formula, space group, case, experimental value, method, result
Rb2CaZn3F12, R-3m, -, -, DFT-r2SCAN, spin-wave stiffness 396 meV Å²; exchange stiffness 1.1 pJ/m
Na4UPu3Se8, No. 166, -, -, r2SCAN+rVV10, calculated band gap in the presence of spin-orbit coupling 0.18 eV
chalcopyrite CuAlTe2, -, on the r2SCAN+rVV10 structure, band gap = 2.06 eV, G0W0@HSE06, calculated direct gap Eg^dir 2.68 eV
HgCd2In2Br6, No. 10, -, -, r2SCAN+rVV10, Vzz at the Hg nucleus -43.3 ×10²¹ V/m²; Hg-site field-gradient asymmetry parameter 0.09; Hg quadrupolar coupling constant CQ (absolute value) 405 MHz; position of the highest-frequency peak in the mercury NQR spectrum 203 MHz